First-principles data

PBEsol ΔSCF on r2SCAN+rVV10 geometries gives a C atom (in C2H6In; bonded to 3 H and In; one of 2 alike) of the adsorbed product of the step O-H* + InMe3 → O-InMe2* + CH4 on hydroxylated w-ZnO(10-10), 3.0 OH_t + 3.0 OH_b + 3.0 H2O per nm² (θ = 0.75 nm⁻²) (remark: not checked against measurements; the product may have lower forms) a C 1s XPS chemical shift vs. gas-phase In(CH3)3 (C bonded to 3 H and In) of -0.80 eV. DFT-HSE06 predicts that a vanadium-for-Al substitution in alpha-Al2O3 (space group R-3c, No. 167) (charge -1, spin 3/2, about C3 symmetry, nucleus: Al with 6 O at 1.84 to 2.01 Å, 2.78 Å from the atom with the most spin, mean of 3 alike) (remark: the isotropic part lacks core polarization) has a ²⁷Al isotropic hyperfine coupling constant of 1.16 MHz and an axial part b of the aluminum-27 hyperfine interaction (A∥ = A_iso + 2b) of 0.84 MHz. PBEsol on HSE06 geometries gives a H–Y defect pair (H_{i}–Y_{Zr}) in monoclinic ZrO2 (charge +1, spin 1/2, about C1 symmetry, nucleus: H with 1 O at 0.98 Å and 1 Zr at 2.35 Å, part of the defect, 2.93 Å from the atom with the most spin) (remark: a lower, rearranged state exists) an isotropic ¹H HFCC a_iso of -0.46 MHz, a ¹H dipolar hyperfine coupling T (A∥ = a_iso + 2T) of 1.55 MHz and a Voronoi atomic spin population ρ of 0.000 electrons. HISS predicts that a N-for-O substitution (NO) in anatase TiO2 (total magnetization (μB): 0 for q = +5, 1 for q = +4) (remark: it has rearranged away from the named sites; one charge is never the lowest (negative U); an unsure charge correction; such barriers missed their lab check, and real ones can be far lower) has a Marcus barrier for conduction-band electron capture by the +5 charge state of 0.00 eV. DFT-r2SCAN predicts that an O atom (neighbours Ga at 1.83 Å (which has 3 O), Ga at 1.90 Å (4 O), In at 2.15 Å (5 O); 3.0 Å from the defect) at an O vacancy holding one H (charge +1; as H on metal; the missing O was bonded to 3 Ga; nearest metals Ga at 1.9 Å, Ga at 2.2 Å, Ga at 2.5 Å, Ga at 3.4 Å and Ga at 3.4 Å) in amorphous In-Ga-O with In:Ga = 1:5 (remark: such values missed their lab check; a learned potential made the glass; includes a lasting rearrangement of the glass) has a nuclear quadrupole coupling constant C_Q of ¹⁷O of 4.37 MHz and a ηQ of 0.68. r2SCAN+rVV10 predicts that Hf0.5Zr0.5O2:Ca (Pca2₁, 6.25% cation-site substitution, 3.12% of O sites vacant for charge balance) (polar-phase (001) in-plane lattice, ε∥ = -2%, this phase in its lowest-energy epitaxial orientation, single quasirandom Hf15Zr15Ca2O62 supercell) has an ECN of Ca of 5.9, an average bond length lav of Ca of 2.307 Å, an ECN of Hf of 6.6, an average bond length lav of Hf of 2.122 Å, an ECN of Zr of 6.5 and an average bond length lav of Zr of 2.135 Å. DFT-r2SCAN predicts that N_O defect near the interface between amorphous Al2O3 and the amorphous InGa3Zn2O8 beneath it (distance from interface 1 into the amorphous InGa3Zn2O8: 6.3 Å) (remark: one site in one model; a metastable level in HSE06; the glass itself may hold the carrier; the same calculation in HSE06 missed its lab check) has an E(+1/0) − EV, with EV of amorphous InGa3Zn2O8 of 1.13 eV and an E(0/-1) − EV, with EV of amorphous InGa3Zn2O8 of 1.31 eV. r2SCAN ΔSCF on r2SCAN+rVV10 geometries gives a surface Hf atom (bonded to 5 O and N, and to S of the adsorbate; 1.3 Å below the adsorbate-free surface's top heavy atom) beside intact adsorbed H2S on aminated m-HfO2(001) surface with bridging NH2 and bridging OH coverages of 3.8 and 3.8 nm⁻², respectively (θ = 0.95 nm⁻²) (remark: its lab check passed, but had no case like this; the surface is metastable, as it has a lower form; less sure for a transition metal in a compound) a Hf 4f7/2 relative binding energy (substrate line set to zero) of -0.19 eV, a Hf 4f7/2 BE shift from the substrate line (initial-state part only) of -0.31 eV and a final-state component of the Hf 4f7/2 CLS (referenced to the substrate line) of 0.12 eV. DFT-HSE06 predicts that a Cr–Ga defect pair (Cr_{i}–Ga_{Si}) in Si (charge +1, spin 2, about Cs symmetry, nucleus: Si with 4 Si at 2.33 to 2.41 Å and 1 Cr at 2.54 Å, 2.54 Å from the atom with the most spin) (remark: the isotropic part lacks core polarization) has a Fermi-contact hyperfine coupling a for silicon-29 of 8.62 MHz and an anisotropic ²⁹Si hyperfine constant b (A∥ = a + 2b) of -0.74 MHz. ωB97M-V//ωB97X-D3(BJ) gives the gas-phase dissociative electron attachment e⁻ + P(OH)(OiPr)2 → P(OiPr)2 + OH⁻ (remark: not checked against measurements) a thermochemical threshold at 0 K of 2.78 eV. rev-vdW-DF2 gives Ni(tmeda) adsorbed on Si-terminated NiSi2(111) precovered with 5.2 Cl per nm² (1.15 nm² cell, tmeda: tetramethylethylenediamine) a minimum adsorbate–surface Ni–Si distance of 2.30 Å, a shortest Ni(adsorbate)–Ni(surface) bond length of 2.66 Å, an intra-adsorbate Ni–N bond length of 2.12 Å, a max. C-N bond length (adsorbate) of 1.50 Å and a C–C bond length in the adsorbate of 1.53 Å. DFT-r2SCAN predicts that CrSi2 (space group P6_222, No. 180) (C40-type structure, tensile axis [2-1-10], uniaxial stress state) has a lateral strain ε_lat normal to the plane containing the load axis and [0001] at 15% longitudinal tensile strain of -0.2 %, a lateral strain ε_lat normal to the plane containing the load axis and [0001] at 17.5% longitudinal tensile strain of -0.1 %, a lateral strain ε_lat normal to the plane containing the load axis and [0001] at 20% longitudinal tensile strain of 0.1 % and a lateral strain ε_lat normal to the plane containing the load axis and [0001] at 22.5% longitudinal tensile strain of 0.5 %.